{"formula": "scheelite-type BaWO4", "sg": "I41/a", "case": "-2.25% biaxial strain in the (001) plane", "xc": "r2SCAN", "E_strain [meV per atom]": 6.806, "average in-plane normal stress (+ tensile, − compressive) [GPa]": -2.752}
{"formula": "Ruddlesden-Popper Ba2ZrO4", "sg": "#139", "case": "+4.5% shear strain between [001] and [100]", "xc": "SevenNet-l3i5 (machine-learned potential)", "E_strain [meV per atom]": 5.241, "shear stress component [GPa]": 2.106}